Computed values

Task: estimate the DFT (r2SCAN) result for Ti7MoCo16Ge8 in Fm-3m.
Answer: max. atomic moment 1.29 μ_B, μ_0M_s 0.53 T, magnitude of the spin polarization at the Fermi level 100 % and energetic preference for ferromagnetism over the lowest-lying alternative ordering 161 meV per magnetic atom

In the lab, CrAs (F-43m) shows a saturation magnetisation of 0.704 T (zincblende). In the lab, CrAs (MnP type, Pnma) shows an ordered moment of 1.7 μB (for Cr, double-helical magnetic order).
Q: What does r2SCAN+rVV10 give for CrAs in F-43m?
A: The max. atomic moment is 3.05 μ_B, the μ_0M_s is 0.79 T, the magnitude of the spin polarization at the Fermi level is 100 % and the energetic preference for ferromagnetism over the lowest-lying alternative ordering is 255.7 meV per magnetic atom.

Task: estimate the DFT (r2SCAN) result for Sc3As2 in Pnma (remark: the magnetic order is undecided).
Answer: max. atomic moment 0.17 μ_B, μ_0M_s 0.10 T, magnitude of the spin polarization at the Fermi level 5 % and energetic preference for ferromagnetism over the lowest-lying alternative ordering 3 meV per magnetic atom

Task: estimate the DFT (r2SCAN) result for NiZr2S4 in C2/m.
Answer: max. atomic moment 0.80 μ_B, μ_0M_s 0.00 T, magnitude of the spin polarization at the Fermi level 0.00 % and energetic preference for ferromagnetism over the lowest-lying alternative ordering -22 meV per magnetic atom

Task: estimate the DFT (r2SCAN) result for Co4Al in I4/m.
Answer: max. atomic moment 1.73 μ_B, μ_0M_s 1.34 T, magnitude of the spin polarization at the Fermi level 51 % and energetic preference for ferromagnetism over the lowest-lying alternative ordering 100 meV per magnetic atom

Task: estimate the DFT (r2SCAN) result for MnFeSi in P3m1 (remark: the magnetic order is undecided).
Answer: max. atomic moment 2.65 μ_B, μ_0M_s 0.37 T and magnitude of the spin polarization at the Fermi level 99 %

Q: What does r2SCANh give for LiNiSnO4 in Imma (remark: the magnetic order is undecided)?
A: The max. atomic moment is 0.92 μ_B, the μ_0M_s is 0.15 T and the energetic preference for ferromagnetism over the lowest-lying alternative ordering is 1 meV per magnetic atom.

Task: estimate the DFT (r2SCAN) result for Y2Fe2Si2B in Cm.
Answer: max. atomic moment 1.68 μ_B, μ_0M_s 0.01 T and magnitude of the spin polarization at the Fermi level 4 %

Task: estimate the r2SCAN+U result for Mg3MnO4 in I4/mmm.
Answer: max. atomic moment 4.16 μ_B, μ_0M_s 0.00 T and energetic preference for ferromagnetism over the lowest-lying alternative ordering -48 meV per magnetic atom

Task: estimate the r2SCAN+U result for Lu24Cu7NbO48 in P1 (remark: the magnetic order is undecided).
Answer: max. atomic moment 0.67 μ_B, μ_0M_s 0.02 T and energetic preference for ferromagnetism over the lowest-lying alternative ordering 0.0 meV per magnetic atom

Task: estimate the r2SCAN+rVV10 result for Na2ReO3 in P21/m.
Answer: max. atomic moment 0.83 μ_B, μ_0M_s 0.00 T and energetic preference for ferromagnetism over the lowest-lying alternative ordering -125 meV per magnetic atom

Q: What does DFT (r2SCAN) give for MnNi4Al3 in R-3m (remark: the magnetic order is undecided)?
A: The max. atomic moment is 3.63 μ_B, the μ_0M_s is 0.00 T, the magnitude of the spin polarization at the Fermi level is 0.00 % and the energetic preference for ferromagnetism over the lowest-lying alternative ordering is -4 meV per magnetic atom.

Task: estimate the DFT (r2SCAN) result for Pt31IrS32 in Immm.
Answer: max. atomic moment 0.47 μ_B, μ_0M_s 0.00 T and energetic preference for ferromagnetism over the lowest-lying alternative ordering -5 meV per magnetic atom

Q: What does r2SCAN+U+rVV10 give for AlVO3 in R-3 (remark: the magnetic order is undecided)?
A: The max. atomic moment is 1.48 μ_B and the μ_0M_s is 0.00 T.

Task: estimate the DFT (r2SCAN) result for Ca12PtV7O32 in P1 (remark: the magnetic order is undecided).
Answer: max. atomic moment 0.28 μ_B, μ_0M_s 0.02 T and energetic preference for ferromagnetism over the lowest-lying alternative ordering 0.0 meV per magnetic atom

Q: What does DFT (r2SCAN) give for CuPtO2 in Pmna?
A: The max. atomic moment is 0.58 μ_B, the μ_0M_s is 0.00 T and the energetic preference for ferromagnetism over the lowest-lying alternative ordering is -33 meV per magnetic atom.

Q: What does r2SCANh give for Ba3NiO4 in R-3 (remark: the magnetic order is undecided)?
A: The max. atomic moment is 1.46 μ_B, the μ_0M_s is 0.00 T and the energetic preference for ferromagnetism over the lowest-lying alternative ordering is -1 meV per magnetic atom.

Q: What does r2SCAN+rVV10 give for 2H-NbS2 in P63/mmc?
A: The max. atomic moment is 0.44 μ_B, the μ_0M_s is 0.00 T and the energetic preference for ferromagnetism over the lowest-lying alternative ordering is -2 meV per magnetic atom.

Task: estimate the DFT (r2SCAN) result for Sc11Ga20RuO48 in P1.
Answer: max. atomic moment 0.67 μ_B and μ_0M_s 0.01 T

Q: What does DFT (r2SCAN) give for CdMnCr4S8 in F-43m?
A: The max. atomic moment is 4.14 μ_B, the μ_0M_s is 0.31 T and the energetic preference for ferromagnetism over the lowest-lying alternative ordering is -2 meV per magnetic atom.

Task: estimate the DFT (r2SCAN) result for Bi7V8WO32 in P1.
Answer: max. atomic moment 1.23 μ_B, μ_0M_s 0.00 T and energetic preference for ferromagnetism over the lowest-lying alternative ordering -5 meV per magnetic atom

Task: estimate the DFT (r2SCAN) result for Cr2NbO6 in P42/mnm.
Answer: max. atomic moment 2.09 μ_B, μ_0M_s 0.63 T, magnitude of the spin polarization at the Fermi level 100 % and energetic preference for ferromagnetism over the lowest-lying alternative ordering 32 meV per magnetic atom

Q: What does r2SCAN+D4 give for TbThC in R3m (remark: 4f moments left out; the magnetic order is undecided)?
A: The max. atomic moment is 0.09 μ_B, the μ_0M_s is 0.13 T and the magnitude of the spin polarization at the Fermi level is 3 %.

Task: estimate the B3LYP result for Ba7PdTa16O48 in P31m (remark: the magnetic order is undecided).
Answer: max. atomic moment 1.26 μ_B and μ_0M_s 0.02 T

Q: What does DFT (r2SCAN) give for Cr5Si3 in I4/mcm?
A: The max. atomic moment is 2.34 μ_B, the μ_0M_s is 0.00 T, the magnitude of the spin polarization at the Fermi level is 0.00 % and the energetic preference for ferromagnetism over the lowest-lying alternative ordering is -91 meV per magnetic atom.

Task: estimate the DFT (r2SCAN) result for YMn2GeSi in I4mm.
Answer: max. atomic moment 3.36 μ_B, μ_0M_s 0.00 T, magnitude of the spin polarization at the Fermi level 0.00 % and energetic preference for ferromagnetism over the lowest-lying alternative ordering -44 meV per magnetic atom

Q: What does r2SCAN+rVV10 give for Ce2CoCuGe4 in Amm2?
A: The max. atomic moment is 0.92 μ_B, the μ_0M_s is 0.00 T, the magnitude of the spin polarization at the Fermi level is 0.00 % and the energetic preference for ferromagnetism over the lowest-lying alternative ordering is -47 meV per magnetic atom.

Q: What does DFT (r2SCAN) give for Ba7Fe7F34 in C2/m (remark: the magnetic order is undecided)?
A: The max. atomic moment is 3.98 μ_B, the μ_0M_s is 0.07 T and the energetic preference for ferromagnetism over the lowest-lying alternative ordering is -23 meV per magnetic atom.

Task: estimate the DFT (r2SCAN) result for La3AuSi3 in Imm2.
Answer: max. atomic moment 0.20 μ_B, μ_0M_s 0.00 T, magnitude of the spin polarization at the Fermi level 0.00 % and energetic preference for ferromagnetism over the lowest-lying alternative ordering -5 meV per magnetic atom

Task: estimate the DFT (r2SCAN) result for Sr8Pd23RuO32 in I-4m2 (remark: the magnetic order is undecided).
Answer: max. atomic moment 1.11 μ_B, μ_0M_s 0.03 T, magnitude of the spin polarization at the Fermi level 19 % and energetic preference for ferromagnetism over the lowest-lying alternative ordering -2 meV per magnetic atom

Q: What does DFT (r2SCAN) give for ScFe4P2 in P42/mnm?
A: The max. atomic moment is 2.61 μ_B, the μ_0M_s is 1.27 T, the magnitude of the spin polarization at the Fermi level is 44 % and the energetic preference for ferromagnetism over the lowest-lying alternative ordering is 37 meV per magnetic atom.

Q: What does r2SCAN+rVV10 give for hexagonal FeInO3 in P63/mmc?
A: The max. atomic moment is 3.67 μ_B, the μ_0M_s is 0.00 T and the energetic preference for ferromagnetism over the lowest-lying alternative ordering is -279 meV per magnetic atom.